Crystal; System; Functional; Remark; Result
the aqueous cleavage of the Si-O bond of Si(OSiH3)3-OSiH3 (a cluster model of SiO2) by water (helped by H3PO4); 3 further explicit waters, etchant at 1 mol/L, direct path with no adduct; r2SCAN-D4/SMD//B3LYP-D4; "this method missed its lab check; the change with temperature is unreliable"; "log10 of the Eyring rate per bond in s⁻¹ (80 °C, 1 mol/L of etchant) -1.4; log10 of the Eyring rate per bond in s⁻¹ (160 °C, 1 mol/L of etchant) -1.0"
H2SO4-mediated Si–N bond cleavage in the Si(OH)3-NH2 cluster model of SiN_x in water; with 3 extra water molecules treated explicitly, 1 mol L⁻¹ preassembled etchant, via an associative pathway; ωB97M-V/C-PCM//B3LYP-D4; "this method missed its lab check; the change with temperature is unreliable; ωB97M-V's Si-N barriers are far below those from measured etch rates"; "log10 of the Eyring rate per bond in s⁻¹ (80 °C, 1 mol/L of preassociated etchant) 10.8; log10 of the Eyring rate per bond in s⁻¹ (160 °C, 1 mol/L of preassociated etchant) 11.6"